{"compound": "tetragonal MnCo2AuN", "space_group": "P4/mmm", "method": "hybrid DFT (HSE06)", "formation energy [eV/atom]": -0.27}
{"compound": "monoclinic Li2SnPbSe3", "space_group": "Cm", "method": "DFT (LDA)", "formation energy [eV/atom]": -0.78}
{"compound": "orthorhombic CaYAgTe3", "space_group": "Cmcm", "method": "r2SCAN+D3(BJ)-ATM", "formation energy [eV/atom]": -1.35}
{"compound": "tetragonal YSF (yttrium fluorosulfide)", "space_group": "P4/nmm", "method": "DFT (PBEsol)", "formation energy [eV/atom]": -2.71}
{"compound": "orthorhombic ordered In2S2Te0.5Se0.5", "space_group": "Imm2", "method": "hybrid DFT (HSE06)", "formation energy [eV/atom]": -0.61}
{"compound": "tetragonal BaZrCo2", "space_group": "P4/mmm", "method": "hybrid DFT (HSE06)", "formation energy [eV/atom]": 0.00}
{"compound": "LaAgIn2", "space_group": "R3m", "method": "MS0", "formation energy [eV/atom]": -0.42}
{"compound": "monoclinic ZnSnSSe", "space_group": "P2/m", "method": "r2SCAN-L", "formation energy [eV/atom]": -0.44}
{"compound": "RuSe2", "space_group": "Pa-3", "method": "DFT (PBEsol)", "formation energy [eV/atom]": -0.49, "experiment": "formation enthalpy = -38.6 kcal/mol (298 K)"}
{"compound": "Mg2LaPt2", "space_group": "I4/mmm", "method": "PET-OMat-S (machine-learned potential)", "formation energy [eV/atom]": -0.91}
{"compound": "tetragonal ordered Ge0.5Sn0.5TaC", "space_group": "I-4m2", "method": "hybrid DFT (HSE06)", "formation energy [eV/atom]": 0.72}
{"compound": "triclinic SrAgI5Br", "space_group": "P1", "method": "PET-OMAD-S (machine-learned potential)", "formation energy [eV/atom]": -0.84}
{"compound": "TiTaW2Mo4", "space_group": "R-3m", "method": "rVV10", "remark": "doubtful: it includes the strain energy of another functional's geometry", "formation energy [eV/atom]": -0.11}
{"compound": "zirconium tin carbide MAX phase", "method": "mBEEF", "remark": "doubtful: it includes the strain energy of another functional's geometry", "formation energy [eV/atom]": -0.90}
{"compound": "cubic NbRu2Ti", "space_group": "Fm-3m", "method": "hybrid DFT (HSE06)", "formation energy [eV/atom]": -0.67}
{"compound": "tetragonal K2Bi2O2SSe", "space_group": "P4mm", "method": "DFT (PBEsol)", "remark": "doubtful: it includes the strain energy of another functional's geometry", "formation energy [eV/atom]": -0.82}
{"compound": "monoclinic MgHg2BeZn2S6", "space_group": "Cm", "method": "PBEsol+D3(BJ)", "remark": "doubtful: it includes the strain energy of another functional's geometry", "formation energy [eV/atom]": -0.76}
{"compound": "ZnCdN12", "space_group": "P1", "method": "LAK", "remark": "doubtful: it includes the strain energy of another functional's geometry", "formation energy [eV/atom]": 0.35}
{"compound": "rhombohedral HfNb2Si2C5", "space_group": "R3m", "method": "hybrid DFT (HSE06)", "formation energy [eV/atom]": 0.03}
{"compound": "orthorhombic YScCu2Si2", "space_group": "Imm2", "method": "DFT (r2SCAN)", "formation energy [eV/atom]": -0.68}
{"compound": "orthorhombic Ti3MoCN", "space_group": "Imm2", "method": "DFT (r2SCAN)", "formation energy [eV/atom]": -0.91}
{"compound": "Mn5Pb", "space_group": "Cmmm", "method": "PET-OMat-S (machine-learned potential)", "formation energy [eV/atom]": 0.31}
{"compound": "Li2SiSe3", "space_group": "Imm2", "method": "DFT (r2SCAN)", "formation energy [eV/atom]": -0.99}
{"compound": "rhombohedral ordered Sc0.5In0.5N", "space_group": "R3m", "method": "AM05", "remark": "doubtful: it includes the strain energy of another functional's geometry", "formation energy [eV/atom]": -0.78}